DFT results

r2SCAN+rVV10 run on Fr4CrTe4 in I-42m finished: m_n* parallel to the (001) plane = 6.1 m₀, m_e* along c = 2.5 m₀
r2SCAN+rVV10 run on C10H8N6Se2Zn in Cmce finished: effective mass of electrons along the crystallographic a axis = 0.94 m₀, m_e* along c = 3.4 m₀, electron effective mass along the b axis = 6.1 m₀
r2SCAN run on Ca3Sn2O7 in Cmc21 finished: m_e* along c = 0.40 m₀, electron effective mass along the b axis = 0.43 m₀, effective mass of electrons along the crystallographic a axis = 0.58 m₀
r2SCAN run on Mg2TeSe in P4/mmm finished: m_n* parallel to the (001) plane = 0.28 m₀, m_e* along c = 0.24 m₀
r2SCAN+rVV10 run on C3H11ClNOP in P-1 finished: electron mass 18° off the [101] direction = 0.53 m₀, electron eff. mass (23° off the (100) normal) = 0.69 m₀, m_e* at 16° from b = 0.99 m₀
r2SCAN+rVV10 run on (NH4)2SO3·H2O in P21/c finished: electron eff. mass (2° off the (100) normal) = 0.82 m₀, electron m* at 2° relative to the c axis = 1.1 m₀, electron effective mass along the b axis = 2.5 m₀
r2SCAN+rVV10 run on Ba2AlSbSe5 in Cmc21 finished: effective mass of electrons along the crystallographic a axis = 0.22 m₀, electron effective mass along the b axis = 4.4 m₀, m_e* along c = 5.7 m₀
r2SCAN+rVV10 run on C28H24N2O4S4 in P-1 finished: m_e* (35° from [100]) = 1.4 m₀, electron mass 19° off the [11−1] direction = 4.8 m₀, electron mass 12° off the [111] direction = 8.7 m₀
r2SCAN+rVV10 run on C6H2NF5 in Cc finished: electron effective mass at 6° from the normal to the ab plane = 0.85 m₀, m_e* perpendicular to that axis = 0.57 m₀
r2SCAN+rVV10 run on CsHfCl14 in P1 finished: effective mass of electrons along the crystallographic a axis = 25 m₀
r2SCAN run on CsK2AuO2 in Pnma finished: electron effective mass along the b axis = 0.59 m₀, m_e* along c = 2.9 m₀, effective mass of electrons along the crystallographic a axis = 4.0 m₀
r2SCAN+U run on CrV2(PO4)3 in C2/c finished: effective mass of electrons along the crystallographic a axis = 9.9 m₀, electron effective mass along the b axis = 23 m₀
r2SCAN run on CsAgO2 in Cmcm finished: m_e* along c = 0.85 m₀, effective mass of electrons along the crystallographic a axis = 7.7 m₀
r2SCAN run on Sm2Ta2O7Cl2 in C2/m finished: electron effective mass along the b axis = 1.1 m₀, electron m* at 2° relative to the c axis = 3.9 m₀
r2SCAN+rVV10 run on Y2SiBr2 in R-3m finished: m_n* parallel to the (001) plane = 0.22 m₀
r2SCAN+rVV10 run on C20H14ClNO3 in P-1 finished: electron effective mass m* along a direction tilted 17° from the reciprocal axis b* = 14 m₀, m_e* (17° from [100]) = 28 m₀
r2SCAN run on K4Zn2SnGe in Amm2 finished: effective mass of electrons along the crystallographic a axis = 0.46 m₀, electron effective mass along the b axis = 0.77 m₀, m_e* along c = 1.9 m₀
r2SCAN+rVV10 run on C12H21NO2 in Cc finished: electron effective mass along the b axis = 1.8 m₀, electron mass 10° off the [101] direction = 3.2 m₀, m_e* (21° from [100]) = 7.5 m₀
r2SCAN run on Cs2B4O5(OH)4·H2O in P-1 finished: electron mass 19° off the [011] direction = 0.54 m₀, m_e* (8° from [100]) = 0.56 m₀, electron mass 18° off the [01−1] direction = 0.61 m₀
r2SCAN+rVV10 run on C13H11ClCuN3 in Cmc21 finished: m_e* along c = 3.3 m₀
r2SCAN+rVV10 run on lanthanum sesquichloride in C2/m finished: electron effective mass at 15° from the normal to the ab plane = 1.5 m₀, electron effective mass along the b axis = 2.2 m₀, m_e* (15° from [100]) = 6.3 m₀
r2SCAN+rVV10 run on Tl2SnClF5 in I4mm finished: m_n* parallel to the (001) plane = 1.2 m₀, m_e* along c = 0.34 m₀
r2SCAN run on Li3Sr2US6 in C2/m finished: effective mass of electrons along the crystallographic a axis = 5.2 m₀, electron effective mass along the b axis = 11 m₀
r2SCAN run on Ag2Cd3P10 in R3m finished: m_n* parallel to the (001) plane = 0.29 m₀, m_e* along c = 0.24 m₀
r2SCAN+rVV10 run on SrSn3I8 in R-3m finished: m_n* parallel to the (001) plane = 0.32 m₀, m_e* along c = 2.0 m₀
r2SCAN+U run on Fe2HfSnO6 in P1 finished: electron mass 24° off the [1−11] direction = 0.38 m₀, m_e* at 11° from b = 0.39 m₀, electron effective mass at 18° from the normal to the ab plane = 0.45 m₀
r2SCAN+rVV10 run on sulphur in P212121 finished: electron effective mass along the b axis = 0.66 m₀, m_e* along c = 0.74 m₀, effective mass of electrons along the crystallographic a axis = 2.3 m₀
r2SCAN run on Ga5As3S3 in Pmm2 finished: effective mass of electrons along the crystallographic a axis = 0.14 m₀, m_e* along c = 0.19 m₀, electron effective mass along the b axis = 0.21 m₀
r2SCAN+U run on K2MnPO3F4 in P21/c finished: effective mass of electrons along the crystallographic a axis = 38 m₀
r2SCAN run on CsNH2SO3 in P21/c finished: electron m* at 12° relative to the c axis = 0.47 m₀, electron eff. mass (12° off the (100) normal) = 0.51 m₀, electron effective mass along the b axis = 0.52 m₀
r2SCAN run on NaNpP2O7 in C2 finished: electron m* at 4° relative to the c axis = 7.9 m₀, electron effective mass along the b axis = 31 m₀, electron eff. mass (4° off the (100) normal) = 34 m₀
r2SCAN+rVV10 run on KCaTbBr6 in P-31c finished: m_n* parallel to the (001) plane = 3.1 m₀, m_e* along c = 10 m₀